- Mg3Ir4Ge4 (space group Immm): r2SCAN intraband plasma frequency 3.72 eV, RMS Fermi velocity 5.67 ×10⁵ m/s, λ × ρ_0 22.4 ×10⁻¹⁶ Ω m², ħω_p,min 3.44 eV, largest principal value of ω_p 4.15 eV, product of bulk resistivity and mean free path (ρ_0λ) along the optimal axis 20.3 ×10⁻¹⁶ Ω m²
- Ba2SrNb5O15 (space group P4/mbm): r2SCAN intraband plasma frequency 2.21 eV, RMS Fermi velocity 4.73 ×10⁵ m/s, λ × ρ_0 49.6 ×10⁻¹⁶ Ω m², ħω_p,min 1.39 eV, largest principal value of ω_p 3.27 eV, product of bulk resistivity and mean free path (ρ_0λ) along the optimal axis 23.3 ×10⁻¹⁶ Ω m²
- Pt2InGe (space group Pbcm): r2SCAN intraband plasma frequency 5.55 eV, RMS Fermi velocity 8.26 ×10⁵ m/s, λ × ρ_0 14.2 ×10⁻¹⁶ Ω m², ħω_p,min 4.88 eV, largest principal value of ω_p 6.54 eV, product of bulk resistivity and mean free path (ρ_0λ) along the optimal axis 11.2 ×10⁻¹⁶ Ω m²
- Sr2Pd2Ga3 (space group C2/m): r2SCAN intraband plasma frequency 3.89 eV, RMS Fermi velocity 5.68 ×10⁵ m/s, λ × ρ_0 20.2 ×10⁻¹⁶ Ω m², ħω_p,min 3.17 eV, largest principal value of ω_p 4.71 eV, product of bulk resistivity and mean free path (ρ_0λ) along the optimal axis 15.3 ×10⁻¹⁶ Ω m²
- W8Cr (space group I4/mmm): r2SCAN intraband plasma frequency 6.35 eV, RMS Fermi velocity 7.80 ×10⁵ m/s, λ × ρ_0 10.0 ×10⁻¹⁶ Ω m², ħω_p,min 6.27 eV, largest principal value of ω_p 6.51 eV, product of bulk resistivity and mean free path (ρ_0λ) along the optimal axis 9.43 ×10⁻¹⁶ Ω m²
- YSc4S6 (space group Cmcm): r2SCAN intraband plasma frequency 3.22 eV, RMS Fermi velocity 4.75 ×10⁵ m/s, λ × ρ_0 23.8 ×10⁻¹⁶ Ω m², ħω_p,min 1.02 eV, largest principal value of ω_p 3.97 eV, product of bulk resistivity and mean free path (ρ_0λ) along the optimal axis 15.9 ×10⁻¹⁶ Ω m²
- La3NiPt2ZnSn2 (space group Amm2): r2SCAN intraband plasma frequency 2.97 eV, RMS Fermi velocity 3.38 ×10⁵ m/s, λ × ρ_0 21.2 ×10⁻¹⁶ Ω m², ħω_p,min 2.53 eV, largest principal value of ω_p 3.40 eV, product of bulk resistivity and mean free path (ρ_0λ) along the optimal axis 15.5 ×10⁻¹⁶ Ω m²
- PdInSn (space group Fmmm): r2SCAN intraband plasma frequency 6.32 eV, RMS Fermi velocity 9.35 ×10⁵ m/s, λ × ρ_0 12.3 ×10⁻¹⁶ Ω m², ħω_p,min 5.76 eV, largest principal value of ω_p 6.63 eV, product of bulk resistivity and mean free path (ρ_0λ) along the optimal axis 11.0 ×10⁻¹⁶ Ω m²
- Fe4Co (space group C2/m): r2SCAN intraband plasma frequency 6.10 eV, RMS Fermi velocity 6.22 ×10⁵ m/s, λ × ρ_0 10.5 ×10⁻¹⁶ Ω m², ħω_p,min 5.91 eV, largest principal value of ω_p 6.32 eV, product of bulk resistivity and mean free path (ρ_0λ) along the optimal axis 9.46 ×10⁻¹⁶ Ω m²
- V5WMn6 (space group Cmmm): r2SCAN intraband plasma frequency 4.17 eV, RMS Fermi velocity 3.57 ×10⁵ m/s, λ × ρ_0 11.1 ×10⁻¹⁶ Ω m², ħω_p,min 4.05 eV, largest principal value of ω_p 4.27 eV, product of bulk resistivity and mean free path (ρ_0λ) along the optimal axis 10.7 ×10⁻¹⁶ Ω m²
- ErPdSi (space group Pmmn): r2SCAN intraband plasma frequency 3.22 eV, RMS Fermi velocity 5.02 ×10⁵ m/s, λ × ρ_0 25.1 ×10⁻¹⁶ Ω m², ħω_p,min 2.63 eV, largest principal value of ω_p 3.99 eV, product of bulk resistivity and mean free path (ρ_0λ) along the optimal axis 17.0 ×10⁻¹⁶ Ω m²
- LaMnNiC2 (space group I-4m2): r2SCAN intraband plasma frequency 3.58 eV, RMS Fermi velocity 3.90 ×10⁵ m/s, λ × ρ_0 15.5 ×10⁻¹⁶ Ω m², ħω_p,min 3.58 eV, largest principal value of ω_p 3.59 eV, product of bulk resistivity and mean free path (ρ_0λ) along the optimal axis 13.9 ×10⁻¹⁶ Ω m²
- BaCa2MgAu4 (space group R-3m): r2SCAN intraband plasma frequency 3.57 eV, RMS Fermi velocity 4.71 ×10⁵ m/s, λ × ρ_0 19.4 ×10⁻¹⁶ Ω m², ħω_p,min 3.42 eV, largest principal value of ω_p 3.64 eV, product of bulk resistivity and mean free path (ρ_0λ) along the optimal axis 18.7 ×10⁻¹⁶ Ω m²
- Zr8C3N4 (space group C2/m): r2SCAN intraband plasma frequency 3.58 eV, RMS Fermi velocity 6.08 ×10⁵ m/s, λ × ρ_0 24.2 ×10⁻¹⁶ Ω m², ħω_p,min 3.42 eV, largest principal value of ω_p 3.76 eV, product of bulk resistivity and mean free path (ρ_0λ) along the optimal axis 21.3 ×10⁻¹⁶ Ω m²
- Fe9Ge (space group C2/m): r2SCAN intraband plasma frequency 4.44 eV, RMS Fermi velocity 4.61 ×10⁵ m/s, λ × ρ_0 13.6 ×10⁻¹⁶ Ω m², ħω_p,min 4.30 eV, largest principal value of ω_p 4.55 eV, product of bulk resistivity and mean free path (ρ_0λ) along the optimal axis 13.0 ×10⁻¹⁶ Ω m²
- Y4Rh3Zn (space group P4/mmm): r2SCAN intraband plasma frequency 4.93 eV, RMS Fermi velocity 5.75 ×10⁵ m/s, λ × ρ_0 12.5 ×10⁻¹⁶ Ω m², ħω_p,min 4.89 eV, largest principal value of ω_p 4.95 eV, product of bulk resistivity and mean free path (ρ_0λ) along the optimal axis 12.3 ×10⁻¹⁶ Ω m²
- CaY2Ag3In3 (space group Amm2): r2SCAN intraband plasma frequency 3.60 eV, RMS Fermi velocity 4.84 ×10⁵ m/s, λ × ρ_0 19.8 ×10⁻¹⁶ Ω m², ħω_p,min 2.64 eV, largest principal value of ω_p 4.95 eV, product of bulk resistivity and mean free path (ρ_0λ) along the optimal axis 11.2 ×10⁻¹⁶ Ω m²
- Zr2Zn2In (space group Cmmm): r2SCAN intraband plasma frequency 3.34 eV, RMS Fermi velocity 4.26 ×10⁵ m/s, λ × ρ_0 19.4 ×10⁻¹⁶ Ω m², ħω_p,min 3.03 eV, largest principal value of ω_p 3.76 eV, product of bulk resistivity and mean free path (ρ_0λ) along the optimal axis 15.6 ×10⁻¹⁶ Ω m²
- NiAl (space group R-3): r2SCAN intraband plasma frequency 2.54 eV, RMS Fermi velocity 3.28 ×10⁵ m/s, λ × ρ_0 27.2 ×10⁻¹⁶ Ω m², ħω_p,min 2.21 eV, largest principal value of ω_p 3.09 eV, product of bulk resistivity and mean free path (ρ_0λ) along the optimal axis 18.6 ×10⁻¹⁶ Ω m²
- YPd8Pt4 (space group I4/mmm): r2SCAN intraband plasma frequency 3.99 eV, RMS Fermi velocity 3.13 ×10⁵ m/s, λ × ρ_0 11.2 ×10⁻¹⁶ Ω m², ħω_p,min 3.48 eV, largest principal value of ω_p 4.85 eV, product of bulk resistivity and mean free path (ρ_0λ) along the optimal axis 7.69 ×10⁻¹⁶ Ω m²
- LaPtAg (space group Cmcm): r2SCAN intraband plasma frequency 4.00 eV, RMS Fermi velocity 5.33 ×10⁵ m/s, λ × ρ_0 17.2 ×10⁻¹⁶ Ω m², ħω_p,min 3.54 eV, largest principal value of ω_p 4.34 eV, product of bulk resistivity and mean free path (ρ_0λ) along the optimal axis 14.9 ×10⁻¹⁶ Ω m²
- HfZrAg4 (space group P4/mmm): r2SCAN intraband plasma frequency 3.12 eV, RMS Fermi velocity 4.69 ×10⁵ m/s, λ × ρ_0 25.0 ×10⁻¹⁶ Ω m², ħω_p,min 2.57 eV, largest principal value of ω_p 3.36 eV, product of bulk resistivity and mean free path (ρ_0λ) along the optimal axis 21.1 ×10⁻¹⁶ Ω m²
- Sc2Pd9Te (space group P4/mmm): r2SCAN intraband plasma frequency 2.96 eV, RMS Fermi velocity 3.19 ×10⁵ m/s, λ × ρ_0 20.6 ×10⁻¹⁶ Ω m², ħω_p,min 1.99 eV, largest principal value of ω_p 3.35 eV, product of bulk resistivity and mean free path (ρ_0λ) along the optimal axis 17.0 ×10⁻¹⁶ Ω m²
- Pr2Zn5Sn (space group Cmcm): r2SCAN intraband plasma frequency 2.93 eV, RMS Fermi velocity 4.03 ×10⁵ m/s, λ × ρ_0 26.2 ×10⁻¹⁶ Ω m², ħω_p,min 1.89 eV, largest principal value of ω_p 3.78 eV, product of bulk resistivity and mean free path (ρ_0λ) along the optimal axis 15.9 ×10⁻¹⁶ Ω m²
- Ag2Au2Ga (space group Cmcm): r2SCAN intraband plasma frequency 6.89 eV, RMS Fermi velocity 10.1 ×10⁵ m/s, λ × ρ_0 11.1 ×10⁻¹⁶ Ω m², ħω_p,min 6.39 eV, largest principal value of ω_p 7.42 eV, product of bulk resistivity and mean free path (ρ_0λ) along the optimal axis 9.91 ×10⁻¹⁶ Ω m²
- SrCu6Al (space group Immm): r2SCAN intraband plasma frequency 5.80 eV, RMS Fermi velocity 7.51 ×10⁵ m/s, λ × ρ_0 11.5 ×10⁻¹⁶ Ω m², ħω_p,min 4.30 eV, largest principal value of ω_p 7.04 eV, product of bulk resistivity and mean free path (ρ_0λ) along the optimal axis 8.18 ×10⁻¹⁶ Ω m²
- Ca2NiPtO6 (space group C2/m): r2SCAN+U intraband plasma frequency 1.34 eV, RMS Fermi velocity 1.35 ×10⁵ m/s, λ × ρ_0 40.3 ×10⁻¹⁶ Ω m², ħω_p,min 1.21 eV, largest principal value of ω_p 1.46 eV, product of bulk resistivity and mean free path (ρ_0λ) along the optimal axis 35.1 ×10⁻¹⁶ Ω m²
- CaY2Sn9 (space group P4/mmm): r2SCAN intraband plasma frequency 6.52 eV, RMS Fermi velocity 9.46 ×10⁵ m/s, λ × ρ_0 11.6 ×10⁻¹⁶ Ω m², ħω_p,min 6.40 eV, largest principal value of ω_p 6.75 eV, product of bulk resistivity and mean free path (ρ_0λ) along the optimal axis 10.7 ×10⁻¹⁶ Ω m²
- PrNi9Si2 (space group I41/amd): r2SCAN intraband plasma frequency 2.75 eV, RMS Fermi velocity 2.50 ×10⁵ m/s, λ × ρ_0 18.3 ×10⁻¹⁶ Ω m², ħω_p,min 2.21 eV, largest principal value of ω_p 3.59 eV, product of bulk resistivity and mean free path (ρ_0λ) along the optimal axis 11.8 ×10⁻¹⁶ Ω m²
- CaLaY (space group I4mm): r2SCAN intraband plasma frequency 1.94 eV, RMS Fermi velocity 2.33 ×10⁵ m/s, λ × ρ_0 32.7 ×10⁻¹⁶ Ω m², ħω_p,min 1.93 eV, largest principal value of ω_p 1.94 eV, product of bulk resistivity and mean free path (ρ_0λ) along the optimal axis 32.5 ×10⁻¹⁶ Ω m²
- MoMnRhSi (space group F-43m): r2SCAN intraband plasma frequency 2.61 eV, RMS Fermi velocity 3.36 ×10⁵ m/s, λ × ρ_0 25.8 ×10⁻¹⁶ Ω m², transport spin polarisation 40 %
- Zr4IrCu (space group I422): r2SCAN intraband plasma frequency 2.55 eV, RMS Fermi velocity 2.14 ×10⁵ m/s, λ × ρ_0 18.2 ×10⁻¹⁶ Ω m², ħω_p,min 2.41 eV, largest principal value of ω_p 2.81 eV, product of bulk resistivity and mean free path (ρ_0λ) along the optimal axis 15.9 ×10⁻¹⁶ Ω m²